First-principles data

ordered Mg0.2Hg0.8Se0.2Te0.8 [Imm2] by r²SCAN -> enthalpy of formation -0.40 eV per atom
PtAg8 [I4/mmm] by PET-OMAD-S (machine-learned potential) -> enthalpy of formation 0.00 eV per atom
Ti8Ru6CuAg [Fmm2] by r²SCAN -> enthalpy of formation -0.57 eV per atom
ordered BiSbAs0.5P1.5 [Cm] by HSE06 (remark: doubtful: it includes the strain energy of another functional's geometry) -> enthalpy of formation 0.09 eV per atom
ordered MgHfPt2Sb0.5As1.5 [C2] by mBEEF (remark: doubtful: it includes the strain energy of another functional's geometry) -> enthalpy of formation -0.97 eV per atom
Ti2Pd3 [Cmcm] by PBEsol -> enthalpy of formation -0.62 eV per atom
Ag8In2Ga [C2/m] by optB88-vdW (remark: doubtful: it includes the strain energy of another functional's geometry) -> enthalpy of formation 0.01 eV per atom
CaIn2Ge2 [P-3m1] by TM (remark: doubtful: it includes the strain energy of another functional's geometry) -> enthalpy of formation -0.29 eV per atom
Mg3RuPd2In3 [P-62m] by PET-OMat-S (machine-learned potential) -> enthalpy of formation -0.34 eV per atom
ordered BeSn0.5Si0.5As2 [I-4] by PET-OMat-S (machine-learned potential) -> enthalpy of formation -0.19 eV per atom
MoIr2 [Pnma] by MACE-MPA-0 (machine-learned potential) -> enthalpy of formation -0.28 eV per atom
pyrite-type NaO2 by r²SCAN -> enthalpy of formation -0.74 eV per atom; vs lab value: NaO2 (cubic, Fm-3m): formation enthalpy = -260.7 kJ/mol (298 K)
Nb3MoAs6 [Cm] by PET-OMAD-S (machine-learned potential) -> enthalpy of formation -0.42 eV per atom
ordered Cd0.2Hg0.6Zn0.2Te [Imm2] by PET-OMAD-S+D3(BJ) (machine-learned potential) -> enthalpy of formation -0.14 eV per atom
ordered Ga0.8Al0.2As0.2Sb0.8 [Cm] by r²SCAN -> enthalpy of formation -0.27 eV per atom
PdGeSe4 [P2/m], isolated sheet, number of layers: 1 by MS-B86bl (remark: doubtful: it includes the strain energy of another functional's geometry) -> enthalpy of formation -0.21 eV per atom
Ba2Zn7Al [P-4m2] by PET-MAD-S 1.6 (machine-learned potential) -> enthalpy of formation -0.23 eV per atom
Ti5Ni3Pd3Al [Imm2] by r²SCAN -> enthalpy of formation -0.48 eV per atom
Cs2ThIBr5 [I4mm] by PET-OMat-S (machine-learned potential) -> enthalpy of formation -1.93 eV per atom
La4AgAuSi4 [Cm] by PBEsol -> enthalpy of formation -0.73 eV per atom
CuSnS3 [P21/m] by rev-vdW-DF2 -> enthalpy of formation -0.30 eV per atom
Bi2Sb4Se3Te6 [Cm], isolated sheet, number of layers: 1 by r²SCAN+D3(BJ)-ATM (remark: doubtful: it includes the strain energy of another functional's geometry) -> enthalpy of formation -0.19 eV per atom
CsTiO6I [P312] by PBEsol -> enthalpy of formation -1.64 eV per atom
HfZr2Fe4Co5 [P1] by PET-OMat-S (machine-learned potential) -> enthalpy of formation -0.25 eV per atom